Computed values

Within GGA-PBEsol, HfMoTc$_2$ [Fm$\bar{3}$m, #225] is found to have a density of 12.48 g/cm³ and a density of states at the Fermi energy of 0.38 per eV per atom.

Within BEEF-vdW, Ba$_2$F$_2$O$_2$ [C2/m, #12] is found to have a density of 5.01 g/cm³.